First-principles data

polar o-phase (Pca21) Hf$_{0.5}$Zr$_{0.5}$O$_{2}$ (111) layer between two grounded Pt (111) contacts, 6 cation planes thick, ordered alloy, fcc Pt strained to fit the film, abrupt single-domain model, polarization counted from cubic fluorite, with Si in place of all the outermost cations at its top interface, polarized away from the top interface, at the interface that the polarization points away from by r2SCAN+rVV10 (remark: not checked against measurements; an electrode reconstructed; the film became distorted at an interface; the film reconstructed here) -> number of contacts from film O to electrode Pt, normalized by interface area 4.4 per nm², shortest O(film)–Pt(electrode) distance 2.05 Å, average O–Pt contact length (O in the film, Pt in the electrode) 2.20 Å, number of contacts from film Si to electrode Pt, normalized by interface area 2.2 per nm², shortest Si(film)–Pt(electrode) distance 2.30 Å, average Si–Pt contact length (Si in the film, Pt in the electrode) 2.30 Å